According to HSE06 on r2SCAN geometries, the metal atom (of those within 4 Å) whose 1s level changes most at interstitial H (charge +1) in a-In–Ga–Zn–O with cation ratio In:Ga:Zn = 3:1:2 (remark: such values missed their lab check; a learned potential made the glass; some sites include a lasting rearrangement of the glass) has a mean absolute ⁶⁷Zn quadrupolar coupling constant C_Q over 6 sites where that atom is Zn of 25.1 MHz, a minimum absolute nuclear quadrupole coupling constant C_Q of zinc-67 among 6 sites where that atom is zinc of 20.7 MHz, a ⁶⁷Zn C_Q magnitude (max of 6 Zn sites) of 27.8 MHz and a 1σ variation over 6 Zn sites in the unsigned ⁶⁷Zn NMR quadrupolar coupling C_Q of 3.4 MHz.
According to HSE06 on r2SCAN geometries, the nearest metal to an H on metal at an O vacancy holding one H (charge -1; with two electrons trapped on metals) in underdense amorphous InGaZnO₄ of density 4.75 g/cm³ (remark: such values missed their lab check; a learned potential made the glass; some sites may ionize in a larger cell; most sites are probably less stable than at charge +1) has a mean absolute ⁶⁷Zn quadrupolar coupling constant C_Q over 4 sites where that atom is Zn of 35.2 MHz, a minimum absolute nuclear quadrupole coupling constant C_Q of zinc-67 among 4 sites where that atom is zinc of 22.2 MHz, a ⁶⁷Zn C_Q magnitude (max of 4 Zn sites) of 52.3 MHz and a 1σ variation over 4 Zn sites in the unsigned ⁶⁷Zn NMR quadrupolar coupling C_Q of 13.0 MHz.
According to HSE06 on r2SCAN geometries, a metal with a share of the trapped electrons at an O vacancy (charge 0) in amorphous Ga-Zn oxide (Ga:Zn = 1:5) (remark: such values missed their lab check; a learned potential made the glass) has a mean absolute ⁶⁷Zn quadrupolar coupling constant C_Q over 10 sites where that atom is Zn of 25.6 MHz, a minimum absolute nuclear quadrupole coupling constant C_Q of zinc-67 among 10 sites where that atom is zinc of 11.9 MHz, a ⁶⁷Zn C_Q magnitude (max of 10 Zn sites) of 41.2 MHz, a 1σ variation over 10 Zn sites in the unsigned ⁶⁷Zn NMR quadrupolar coupling C_Q of 10.8 MHz, a size of the quadrupole coupling C_Q of ⁶⁷Zn (mean over the 3 sites where it's bonded to 2 O) of 39.8 MHz and a size of the quadrupole coupling C_Q of ⁶⁷Zn (mean over the 7 sites where it's bonded to 3 O) of 19.6 MHz.
At the HSE06 on r2SCAN geometries level, the nearest metal to an H on metal at interstitial H (charge -1) in amorphous In-Ga-Zn oxide (In:Ga:Zn = 5:1:6) (remark: such values missed their lab check; a learned potential made the glass; some sites include a lasting rearrangement of the glass; most sites probably have a lower form) shows a mean absolute ⁶⁷Zn quadrupolar coupling constant C_Q over 9 sites where that atom is Zn of 20.6 MHz, a minimum absolute nuclear quadrupole coupling constant C_Q of zinc-67 among 9 sites where that atom is zinc of 9.4 MHz, a ⁶⁷Zn C_Q magnitude (max of 9 Zn sites) of 30.2 MHz and a 1σ variation over 9 Zn sites in the unsigned ⁶⁷Zn NMR quadrupolar coupling C_Q of 7.6 MHz.
According to HSE06 on r2SCAN geometries, the metal atom (of those within 4 Å) whose 1s level changes most at interstitial H (charge +1) in a-In–Ga–Zn–O with cation ratio In:Ga:Zn = 4:2:3 (remark: such values missed their lab check; a learned potential made the glass; some sites include a lasting rearrangement of the glass) has a mean absolute ⁶⁷Zn quadrupolar coupling constant C_Q over 11 sites where that atom is Zn of 23.6 MHz, a minimum absolute nuclear quadrupole coupling constant C_Q of zinc-67 among 11 sites where that atom is zinc of 11.0 MHz, a ⁶⁷Zn C_Q magnitude (max of 11 Zn sites) of 40.9 MHz and a 1σ variation over 11 Zn sites in the unsigned ⁶⁷Zn NMR quadrupolar coupling C_Q of 9.7 MHz.
At the r2SCAN level, a metal with a share of the trapped electrons at interstitial H (charge -1; with two electrons trapped on metals) in a-In–Ga–Zn–O with cation ratio In:Ga:Zn = 1:3:6 (remark: such values missed their lab check; a learned potential made the glass; some sites may ionize in a larger cell; some sites include a lasting rearrangement of the glass; most sites are probably less stable than at charge +1) shows a mean absolute ⁶⁷Zn quadrupolar coupling constant C_Q over 10 sites where that atom is Zn of 20.9 MHz, a minimum absolute nuclear quadrupole coupling constant C_Q of zinc-67 among 10 sites where that atom is zinc of 10.9 MHz, a ⁶⁷Zn C_Q magnitude (max of 10 Zn sites) of 41.2 MHz and a 1σ variation over 10 Zn sites in the unsigned ⁶⁷Zn NMR quadrupolar coupling C_Q of 9.1 MHz.
According to LAK on r2SCAN geometries, a metal with a share of the trapped electrons at an O vacancy holding one H (charge -1; with two electrons trapped on metals) in amorphous InZnO_x (In/Zn = 1/3) (remark: such values missed their lab check; a learned potential made the glass; most sites may ionize in a larger cell; some sites include a lasting rearrangement of the glass; most sites are probably less stable than at charge +1) has a mean absolute ⁶⁷Zn quadrupolar coupling constant C_Q over 10 sites where that atom is Zn of 28.7 MHz, a minimum absolute nuclear quadrupole coupling constant C_Q of zinc-67 among 10 sites where that atom is zinc of 15.2 MHz, a ⁶⁷Zn C_Q magnitude (max of 10 Zn sites) of 45.0 MHz, a 1σ variation over 10 Zn sites in the unsigned ⁶⁷Zn NMR quadrupolar coupling C_Q of 11.5 MHz, a size of the quadrupole coupling C_Q of ⁶⁷Zn (mean over the 4 sites where it's bonded to 2 O) of 41.1 MHz and a size of the quadrupole coupling C_Q of ⁶⁷Zn (mean over the 6 sites where it's bonded to 3 O) of 20.4 MHz.
According to LAK on r2SCAN geometries, the metal atom (of those within 4 Å) whose 1s level changes most at an O vacancy (charge +2) in a-In–Ga–Zn–O with cation ratio In:Ga:Zn = 1:1:2 (remark: such values missed their lab check; a learned potential made the glass; some sites include a lasting rearrangement of the glass) has a mean absolute ⁶⁷Zn quadrupolar coupling constant C_Q over 9 sites where that atom is Zn of 50.3 MHz, a minimum absolute nuclear quadrupole coupling constant C_Q of zinc-67 among 9 sites where that atom is zinc of 39.2 MHz, a ⁶⁷Zn C_Q magnitude (max of 9 Zn sites) of 58.9 MHz and a 1σ variation over 9 Zn sites in the unsigned ⁶⁷Zn NMR quadrupolar coupling C_Q of 6.0 MHz.
According to r2SCAN, the metal atom (of those within 4 Å) whose 1s level changes most at interstitial H (charge +1) in a-In–Ga–Zn–O with cation ratio In:Ga:Zn = 10:1:1 (remark: such values missed their lab check; a learned potential made the glass) has a mean absolute ⁶⁷Zn quadrupolar coupling constant C_Q over 5 sites where that atom is Zn of 23.0 MHz, a minimum absolute nuclear quadrupole coupling constant C_Q of zinc-67 among 5 sites where that atom is zinc of 13.0 MHz, a ⁶⁷Zn C_Q magnitude (max of 5 Zn sites) of 36.2 MHz and a 1σ variation over 5 Zn sites in the unsigned ⁶⁷Zn NMR quadrupolar coupling C_Q of 9.2 MHz.
According to LAK on r2SCAN geometries, a metal with a share of the trapped electrons at interstitial H (charge -1; with two electrons trapped on metals) in amorphous In-Ga-Zn oxide (In:Ga:Zn = 1:2:1) (remark: such values missed their lab check; a learned potential made the glass; some sites may ionize in a larger cell; some sites include a lasting rearrangement of the glass; most sites are probably less stable than at charge +1) has a mean absolute ⁶⁷Zn quadrupolar coupling constant C_Q over 4 sites where that atom is Zn of 23.3 MHz, a minimum absolute nuclear quadrupole coupling constant C_Q of zinc-67 among 4 sites where that atom is zinc of 14.3 MHz, a ⁶⁷Zn C_Q magnitude (max of 4 Zn sites) of 28.3 MHz and a 1σ variation over 4 Zn sites in the unsigned ⁶⁷Zn NMR quadrupolar coupling C_Q of 6.3 MHz.
According to r2SCAN, the nearest metal to an H on metal at an O vacancy holding two H (charge 0) in amorphous InZnO_x (In/Zn = 1/2) (remark: such values missed their lab check; a learned potential made the glass) has a mean absolute ⁶⁷Zn quadrupolar coupling constant C_Q over 4 sites where that atom is Zn of 18.9 MHz, a minimum absolute nuclear quadrupole coupling constant C_Q of zinc-67 among 4 sites where that atom is zinc of 14.4 MHz, a ⁶⁷Zn C_Q magnitude (max of 4 Zn sites) of 23.2 MHz and a 1σ variation over 4 Zn sites in the unsigned ⁶⁷Zn NMR quadrupolar coupling C_Q of 4.6 MHz.
At the HSE06 on r2SCAN geometries level, the metal atom (of those within 4 Å) whose 1s level changes most at interstitial H (charge +1) in a-In–Ga–Zn–O with cation ratio In:Ga:Zn = 2:2:1 (remark: such values missed their lab check; a learned potential made the glass; some sites include a lasting rearrangement of the glass) shows a mean absolute ⁶⁷Zn quadrupolar coupling constant C_Q over 10 sites where that atom is Zn of 23.7 MHz, a minimum absolute nuclear quadrupole coupling constant C_Q of zinc-67 among 10 sites where that atom is zinc of 13.1 MHz, a ⁶⁷Zn C_Q magnitude (max of 10 Zn sites) of 34.7 MHz, a 1σ variation over 10 Zn sites in the unsigned ⁶⁷Zn NMR quadrupolar coupling C_Q of 6.1 MHz, a ⁷¹Ga nuclear quadrupole coupling constant C_Q (mean absolute value, 11 sites with Ga in that position) of 22.4 MHz and an absolute ⁷¹Ga C_Q (lowest of 11 sites where that metal is Ga) of 13.1 MHz.
According to r2SCAN, the metal atom (of those within 4 Å) whose 1s level changes most at interstitial H (charge +1) in amorphous InZnO_x (In/Zn = 1/1) (remark: such values missed their lab check; a learned potential made the glass; some sites aren't minima in HSE06; some sites include a lasting rearrangement of the glass) has a mean absolute ⁶⁷Zn quadrupolar coupling constant C_Q over 7 sites where that atom is Zn of 28.5 MHz, a minimum absolute nuclear quadrupole coupling constant C_Q of zinc-67 among 7 sites where that atom is zinc of 13.9 MHz, a ⁶⁷Zn C_Q magnitude (max of 7 Zn sites) of 51.9 MHz and a 1σ variation over 7 Zn sites in the unsigned ⁶⁷Zn NMR quadrupolar coupling C_Q of 12.9 MHz.
According to HSE06 on r2SCAN geometries, the metal atom (of those within 4 Å) whose 1s level changes most at an O vacancy (charge +2) in amorphous Ga-Zn oxide (Ga:Zn = 1:2) (remark: such values missed their lab check; a learned potential made the glass; some sites include a lasting rearrangement of the glass) has a mean absolute ⁶⁷Zn quadrupolar coupling constant C_Q over 6 sites where that atom is Zn of 38.0 MHz, a minimum absolute nuclear quadrupole coupling constant C_Q of zinc-67 among 6 sites where that atom is zinc of 18.8 MHz, a ⁶⁷Zn C_Q magnitude (max of 6 Zn sites) of 54.5 MHz and a 1σ variation over 6 Zn sites in the unsigned ⁶⁷Zn NMR quadrupolar coupling C_Q of 16.2 MHz.
According to HSE06 on r2SCAN geometries, the nearest metal to an H on metal at interstitial H (charge -1) in amorphous GaZnO_x (Ga/Zn = 1/1) (remark: such values missed their lab check; a learned potential made the glass; some sites include a lasting rearrangement of the glass; most sites probably have a lower form) has a mean absolute ⁶⁷Zn quadrupolar coupling constant C_Q over 6 sites where that atom is Zn of 26.6 MHz, a minimum absolute nuclear quadrupole coupling constant C_Q of zinc-67 among 6 sites where that atom is zinc of 19.8 MHz, a ⁶⁷Zn C_Q magnitude (max of 6 Zn sites) of 33.9 MHz and a 1σ variation over 6 Zn sites in the unsigned ⁶⁷Zn NMR quadrupolar coupling C_Q of 4.8 MHz.
According to r2SCAN, a metal with a share of the trapped electrons at an O vacancy (charge 0) in a-In–Ga–Zn–O with cation ratio In:Ga:Zn = 1:3:2 (remark: such values missed their lab check; a learned potential made the glass) has a mean absolute ⁶⁷Zn quadrupolar coupling constant C_Q over 4 sites where that atom is Zn of 23.5 MHz, a minimum absolute nuclear quadrupole coupling constant C_Q of zinc-67 among 4 sites where that atom is zinc of 12.8 MHz, a ⁶⁷Zn C_Q magnitude (max of 4 Zn sites) of 36.5 MHz, a 1σ variation over 4 Zn sites in the unsigned ⁶⁷Zn NMR quadrupolar coupling C_Q of 10.0 MHz, a ⁷¹Ga nuclear quadrupole coupling constant C_Q (mean absolute value, 23 sites with Ga in that position) of 18.5 MHz and an absolute ⁷¹Ga C_Q (lowest of 23 sites where that metal is Ga) of 5.4 MHz.
According to LAK on r2SCAN geometries, a metal with a share of the trapped electrons at an O vacancy holding one H (charge -1; with two electrons trapped on metals) in amorphous InZnO_x (In/Zn = 1/5) (remark: such values missed their lab check; a learned potential made the glass; most sites may ionize in a larger cell; most sites are probably less stable than at charge +1) has a mean absolute ⁶⁷Zn quadrupolar coupling constant C_Q over 6 sites where that atom is Zn of 29.4 MHz, a minimum absolute nuclear quadrupole coupling constant C_Q of zinc-67 among 6 sites where that atom is zinc of 15.0 MHz, a ⁶⁷Zn C_Q magnitude (max of 6 Zn sites) of 39.8 MHz and a 1σ variation over 6 Zn sites in the unsigned ⁶⁷Zn NMR quadrupolar coupling C_Q of 9.0 MHz.